Simulation summary

## trigonal barium disilicide
PBEsol results
DOS near EF (about ±0.2 eV): 0.377 states/eV per atom

## tetragonal HfZr2N3(001) (I4/mmm, no. 139), 20.4 Å slab
PBEsol results
DOS near EF (about ±0.2 eV): 0.331 states/eV per atom

## WC (tungsten carbide), (11-20)-oriented slab, thickness ≈ 9 Å
optB88-vdW results
DOS near EF (about ±0.2 eV): 0.496 states/eV per atom

## tetragonal Y2Pd2Pb (P4/mbm, no. 127)
PBEsol results
remark: doubtful
DOS near EF (about ±0.2 eV): 0.561 states/eV per atom